First-principles data

orthorhombic GaCdPd10As2 in Pmmm, +0.5% equibiaxial strain in (100)
functional: r2SCAN
density of electronic states g(E) within roughly 0.4 eV on either side of the Fermi level: 0.295 states/eV per atom
E_strain: 0.438 meV per atom
⟨σ_∥⟩ (tension positive): 0.900 GPa

HfTiVN4 in Cmc21
functional: PBEsol
density of electronic states g(E) within roughly 0.4 eV on either side of the Fermi level: 0.311 states/eV per atom